Compound & Symmetry & Case & Theory & Remark & Result \\
\hline
Ti$_2$Ni$_2$InSb & I$\bar{4}$2d & - & PBEsol & doubtful & electron band mass 0.70 m_0 \\
Ba$_4$BiI$_5$ & Immm & neutral vacant iodine site (6-fold site), 30-atom cell, from the pure elements & MACE-MPA-0 (machine-learned potential) & - & formation energy 2.9 eV \\
Ta$_3$WAl$_{12}$ & Immm & - & vdW-DF3-opt1 & doubtful: it includes the strain energy of another functional's geometry & E$_f$ -0.3 eV per atom \\
TlOCl & - & S substituting for Cl in a sheet, 1 in 8 & HSE06 & doubtful & ionisation energy 8.1 eV \\
BaPdO3 & P63mc & - & SevenNet-l3i5 (machine-learned potential) & - & C44 9.15 GPa; polycrystalline Poisson's ratio ν (Hill average) 0.351 \\
Cs2V5O13 & I4mm & - & HSEsol & - & calculated maximum bandgap in the neighbourhood of the Fermi energy 2.380 eV; calculated gap between the highest occupied and lowest unoccupied levels 2.380 eV; highest spin moment of any atom 0.705 μB \\
Y$_2$GaSi$_2$ & P4/mbm & neutral vacant yttrium site, 30-atom cell, from the pure elements & LDA & doubtful: it includes the strain energy of another functional's geometry & formation energy 3.9 eV \\
TaNb$_2$Mo$_5$ & I4/mmm & (100) slab, 6.7 Å film & r²SCAN+SOC & - & E$_{vac}$ − E$_F$ 4.7 eV \\